DFT (PBEsol) run on zinc-blende AlN, sheared by +3.6% between the [001] and [110] axes finished: lowest zone-center optical phonon frequency (negative if imaginary) = 636.0 cm-1
PET-OMat-S (machine-learned potential) run on orthorhombic AlGaCuIr (Cmme) finished: formation enthalpy = -0.50 eV per atom
r2SCAN+rVV10 run on tetragonal AlNi₄CuP (P4/mmm) finished: formation enthalpy = -0.47 eV per atom
MACE-MPA-0 (machine-learned potential) run on W2Cr3Si (Amm2) finished: formation enthalpy = 0.02 eV per atom